Computed values

crystal	system	theory	remark	result
amorphous In-Ga-Zn oxide (In:Ga:Zn = 1:4:1)	O atom (bonded to 2 In and 1 Zn at 1.97 to 2.15 Å), defect-free, quenched sample 1	DFT-r2SCAN	such values missed their lab check; a learned potential made the glass; the sign means little, as η is near 1	C_Q(¹⁷O) -3.91 MHz; EFG asymmetry parameter η 1
amorphous InGaZnO4 quenched at 3 K/ps	O atom (bonded to 1 In and 3 Zn; 3.18 Å from the defect) at interstitial H (charge +1; as a hydroxyl; nearest metals Zn at 2.3 Å, In at 2.7 Å, In at 2.7 Å, In at 2.8 Å and Zn at 3.0 Å)	HSE06 on r2SCAN geometries	such values missed their lab check; a learned potential made the glass	C_Q(¹⁷O) -2.66 MHz
amorphous Ga2O3 (a-Ga2O3)	O atom (bonded to 3 Ga; 3.56 Å from the defect) at an O vacancy holding two H (charge +2; as one H on metal and a hydroxyl; the missing O was bonded to 3 Ga; nearest metals Ga at 1.8 Å, Ga at 1.9 Å, Ga at 2.4 Å, Ga at 3.1 Å and Ga at 3.5 Å)	LAK on r2SCAN geometries	such values missed their lab check; a learned potential made the glass	C_Q(¹⁷O) 5.30 MHz
amorphous multicomponent oxide with In, Ga and Zn cations in a mole ratio of 1:1:4	O atom (bonded to 1 In and 3 Zn; 3.13 Å from the defect) at an O vacancy holding one H (charge +1; as H on metal; the missing O was bonded to 1 In, 1 Ga and 2 Zn; nearest metals Ga at 1.9 Å, Zn at 2.0 Å, In at 2.5 Å, Zn at 2.6 Å and Zn at 3.3 Å)	HSE06 on r2SCAN geometries	such values missed their lab check; a learned potential made the glass; the sign means little, as η is near 1	C_Q(¹⁷O) 3.23 MHz
amorphous multicomponent oxide with In, Ga and Zn cations in a mole ratio of 2:1:3	O atom (bonded to 1 In, 1 Ga and 2 Zn; 3.38 Å from the defect) at an O vacancy (charge 0; the missing O was bonded to 2 In and 1 Zn; nearest metals Zn at 1.7 Å, In at 1.9 Å, In at 2.1 Å, In at 3.3 Å and Zn at 3.5 Å)	HSE06 on r2SCAN geometries	such values missed their lab check; a learned potential made the glass; it may ionize in a larger cell	C_Q(¹⁷O) -1.62 MHz
amorphous In-Ga mixed oxide with a molar In-to-Ga ratio of 1:1	O atom (bonded to 4 In; 2.96 Å from the defect) at interstitial H (charge +1; as a hydroxyl; nearest metals In at 2.7 Å, In at 2.7 Å, In at 2.9 Å, Ga at 2.9 Å and In at 3.0 Å)	DFT-r2SCAN	such values missed their lab check; a learned potential made the glass	C_Q(¹⁷O) 1.38 MHz; EFG asymmetry parameter η 0.16
amorphous multicomponent oxide with In, Ga and Zn cations in a mole ratio of 2:2:1	O atom (bonded to 3 In and 1 Zn at 2.05 to 2.18 Å), sample 8, generated by quenching, no defect introduced	DFT-r2SCAN	such values missed their lab check; a learned potential made the glass	C_Q(¹⁷O) -2.21 MHz; EFG asymmetry parameter η 0.07
amorphous multicomponent oxide with In, Ga and Zn cations in a mole ratio of 5:1:6	O atom (bonded to 2 In and 2 Zn; 2.78 Å from the defect) at an O vacancy (charge 0; the missing O was bonded to 4 In; nearest metals In at 1.5 Å, In at 2.1 Å, In at 2.2 Å, In at 2.6 Å and Zn at 3.7 Å)	DFT-r2SCAN	such values missed their lab check; a learned potential made the glass	C_Q(¹⁷O) 2.12 MHz; EFG asymmetry parameter η 0.56
amorphous In-Zn mixed oxide with a molar In-to-Zn ratio of 1:1	O atom (bonded to 2 In and 2 Zn at 1.90 to 2.29 Å), sample 2, generated by quenching, no defect introduced	DFT-r2SCAN	such values missed their lab check; a learned potential made the glass	C_Q(¹⁷O) 2.73 MHz; EFG asymmetry parameter η 0.15
amorphous Ga-Zn mixed oxide with a molar Ga-to-Zn ratio of 2:1	O atom (bonded to 2 Ga and 1 Zn; 3.21 Å from the defect) at interstitial H (charge -1; as H on metal; nearest metals Zn at 1.6 Å, Zn at 1.7 Å, Zn at 2.4 Å, Zn at 2.8 Å and Ga at 3.5 Å)	HSE06 on r2SCAN geometries	such values missed their lab check; a learned potential made the glass; usually not the lowest form at this charge; includes a lasting rearrangement of the glass	C_Q(¹⁷O) 5.65 MHz
amorphous multicomponent oxide with In, Ga and Zn cations in a mole ratio of 2:1:1	O atom (bonded to 2 In, 1 Ga and 1 Zn; 3.21 Å from the defect) at an O vacancy holding one H (charge -1; as H on metal; the missing O was bonded to 1 In and 2 Ga; nearest metals Ga at 1.8 Å, In at 2.1 Å, Ga at 2.7 Å, In at 3.2 Å and Zn at 3.3 Å)	HSE06 on r2SCAN geometries	such values missed their lab check; a learned potential made the glass; it may ionize in a larger cell; metals trap two of the electrons, and in HSE06 such forms are almost never as stable as charge +1; includes a lasting rearrangement of the glass	C_Q(¹⁷O) -2.60 MHz
amorphous Ga-Zn mixed oxide with a molar Ga-to-Zn ratio of 1:2	O atom (bonded to 2 Ga and 1 Zn; 2.52 Å from the defect) at interstitial H (charge +1; as a hydroxyl; nearest metals Ga at 2.4 Å, Zn at 2.5 Å, Zn at 2.6 Å, Ga at 2.8 Å and Zn at 3.1 Å)	DFT-r2SCAN	such values missed their lab check; a learned potential made the glass	C_Q(¹⁷O) -4.47 MHz; EFG asymmetry parameter η 0.85